First-principles data

We ran Boltzmann equation in r²SCAN, with F's mass set to 1 on trigonal BaInGeF (P3m1) (temperature: 300, grain: 20, mass of: F, mass: 1.0) and found that its mean LTC at 300 K and 20 nm grain size from BTE calculations with the r2SCAN meta-GGA after changing one element's atomic mass is 1.16 W m⁻¹ K⁻¹.
We ran Boltzmann equation in r²SCAN, with Sb's mass set to 74.9 on tetragonal NdZnSbO (P4/nmm) (temperature: 300, grain: 20, mass of: Sb, mass: 74.9) and found that its mean LTC at 300 K and 20 nm grain size from BTE calculations with the r2SCAN meta-GGA after changing one element's atomic mass is 1.96 W m⁻¹ K⁻¹.
When orthorhombic CaSc2O4 (Pnma) (temperature: 300, grain: 20, mass of: Sc, mass: 175.0) is calculated with Boltzmann equation in r²SCAN, with Sc's mass set to 175, the mean LTC at 300 K and 20 nm grain size from BTE calculations with the r2SCAN meta-GGA after changing one element's atomic mass is 3.02 W m⁻¹ K⁻¹.
When cubic Mg3CdSe4 (P-43m) (temperature: 300, grain: 20, mass of: Mg, mass: 112.4) is calculated with Boltzmann equation in r²SCAN+rVV10, with Mg's mass set to 112.4, the mean LTC at 300 K and 20 nm grain size from BTE calculations with the r2SCAN meta-GGA after changing one element's atomic mass is 2.30 W m⁻¹ K⁻¹.